Simulation summary

r²SCAN+rVV10 predicts that RuPtIn2 [Fm-3m, cubic] has a maximum magnetic moment on an individual atom of 0.70 μ_B, a magnetization of 0.00 T, a Fermi-level spin polarization magnitude of 0.00 % and a min(E_non-FM) − E_FM of -25 meV per magnetic atom. DFT-r2SCAN predicts that gadolinium oxide [C2/m, monoclinic] has a maximum magnetic moment on an individual atom of 6.85 μ_B, a magnetization of 0.00 T and a min(E_non-FM) − E_FM of -4 meV per magnetic atom. DFT-r2SCAN predicts that CaNi8F24 [R32] has a maximum magnetic moment on an individual atom of 1.19 μ_B, a magnetization of 0.30 T, a Fermi-level spin polarization magnitude of 100 % and a min(E_non-FM) − E_FM of 47 meV per magnetic atom. DFT-r2SCAN predicts that YTiRuO6 [P312, trigonal] has a maximum magnetic moment on an individual atom of 1.58 μ_B, a magnetization of 0.00 T and a min(E_non-FM) − E_FM of -19 meV per magnetic atom.